Calculated properties

When an ordered monolayer of the amine C10H6F17N (R-NH2 → RNH2*, R = 1H,1H,2H,2H-perfluorodecyl) on pristine (-111) facet of monoclinic-phase ZrO2 is calculated with r²SCAN+rVV10 on rev-vdW-DF2 geometries (remark: this kind of calculation missed its lab check), the packing density with the lowest energy per molecule (out of 2.25 and 3.38) is 2.25 molecules/nm².
When an ordered monolayer of the sulfonic acid C6H6O3S (R-SO3H → RSO3* + ½ H2, R = phenyl) on clean Ni(111) is calculated with optB88-vdW on rev-vdW-DF2 geometries (remark: this kind of calculation missed its lab check), the packing density with the lowest energy per molecule (out of 3.21, 3.85 and 4.81) is 3.21 molecules/nm².
When an ordered monolayer of the carboxylic acid C7HF5O2 (R-COOH → RCOO* + ½ H2, R = pentafluorophenyl) on clean Pt(111) is calculated with optB88-vdW on rev-vdW-DF2 geometries (remark: this kind of calculation missed its lab check), the packing density with the lowest energy per molecule (out of 3, 3.75 and 4.28) is 4.28 molecules/nm².
When an ordered monolayer of the phosphonic acid C18H39O3P (R-PO(OH)2 → RPO3* + H2, R = octadecyl) on clean Au(111) is calculated with r²SCAN+rVV10 on rev-vdW-DF2 geometries (remark: this kind of calculation missed its lab check; without the herringbone reconstruction), the packing density with the lowest energy per molecule (out of 3.43, 3.92 and 4.58) is 4.58 molecules/nm².